Task: estimate the PBEsol result for a random distribution of interstitial oxygen in cubic IrAl (Pm3̄m, cubic) (N_defects/N_sites = 6.1/100) (remark: a cell changed shape, which a film might not allow; not fully relaxed).
Answer: smallest nearest-neighbour separation between oxygen atoms 2.39 angstrom, closest O···Al contact 1.76 angstrom, closest O···Ir contact 2.01 angstrom, smallest nearest-neighbour separation between aluminum atoms 2.71 angstrom, closest Al···Ir contact 2.37 angstrom and smallest nearest-neighbour separation between iridium atoms 2.70 angstrom

Q: What does PBEsol give for randomly placed interstitial O atoms in Ru2Al3 (I4/mmm) (3.0 per 100 lattice sites)?
A: The smallest nearest-neighbour separation between oxygen atoms is 2.45 angstrom, the closest O···Ru contact is 2.04 angstrom, the closest O···Al contact is 1.74 angstrom, the smallest nearest-neighbour separation between ruthenium atoms is 2.72 angstrom, the closest Ru···Al contact is 2.39 angstrom and the smallest nearest-neighbour separation between aluminum atoms is 2.56 angstrom.

Q: What does PBEsol give for a random distribution of interstitial oxygen in cubic copper (Fm3̄m, cubic) (N_defects/N_sites = 2.9/100)?
A: The smallest nearest-neighbour separation between oxygen atoms is 2.56 angstrom, the closest O···Cu contact is 1.85 angstrom and the smallest nearest-neighbour separation between copper atoms is 2.37 angstrom.